Computed values

Crystal & Symmetry & Case & Functional & Remark & Defect formation energy [eV] \\
\hline
ZrTi2N3 & I4/mmm & neutral Zr vacancy, 30-atom cell, from the pure elements & PET-OMat-S (machine-learned potential) & - & 3.34 \\
orthorhombic CaF$_2$ (calcium difluoride) & Pnma & point defect O$_\text{i}^{×}$, 24-atom cell, Ca-rich & r2SCAN meta-GGA & - & 3.21 \\
trigonal SbBN$_2$ & P$\bar{3}$m1 & point defect V$_\text{N}^{×}$ (next to 3 B), 32-atom cell, from the pure elements & MACE-MPA-0 (machine-learned potential) & doubtful: it includes the strain energy of another functional's geometry & 4.05 \\
trigonal ordered Cd$_{0.5}$Hg$_{0.5}$Te & P3m1 & point defect Te$_\text{Cd}^{×}$, 36-atom cell, from the pure elements & DFT (PBEsol) & - & 2.10 \\
rhombohedral Ga$_{2}$InAlS$_{6}$ & R3 & neutral S monovacancy (site 2 of 2), 30-atom cell, from the pure elements & PBEsol+D3 & doubtful: it includes the strain energy of another functional's geometry & 2.57 \\
trigonal InAl$_2$N$_2$P & P3m1 & point defect P$_\text{N}^{×}$ (next to 1 Al), 24-atom cell, from the pure elements & DFT-LDA & doubtful: it includes the strain energy of another functional's geometry & 1.69 \\
orthorhombic ordered Zr$_{0.5}$Ti$_{0.5}$Si$_2$ & Amm2 & point defect V$_\text{Ti}^{×}$, 30-atom cell, from the pure elements & DFT (PBEsol) & doubtful: it includes the strain energy of another functional's geometry & 3.12 \\
monoclinic InCu$_7$O$_4$ & C2/m & point defect V$_\text{Cu}^{×}$ (site 4 of 4), 24-atom cell, from the pure elements & r2SCAN meta-GGA & - & 0.52 \\
tetragonal HfZrCu$_2$Si$_4$ & P4mm & point defect Si$_\text{Cu}^{×}$, 32-atom cell, from the pure elements & DFT (PBE) & - & 0.10 \\
trigonal HfSnS$_4$ & P$\bar{3}$m1 & point defect Sn$_\text{Hf}^{×}$, 24-atom cell, from the pure elements & r²SCAN+D3(BJ) & - & 4.49 \\
rock-salt indium monophosphide & Fm$\bar{3}$m & point defect V$_\text{In}^{×}$, 32-atom cell, In-rich & vdW-DF & doubtful: it includes the strain energy of another functional's geometry & 1.48 \\
tetragonal HgZn$_4$As$_3$ & P4/mmm & point defect As$_\text{Hg}^{×}$, 32-atom cell, from the pure elements & r²SCAN+rVV10 & doubtful: it includes the strain energy of another functional's geometry & 1.46 \\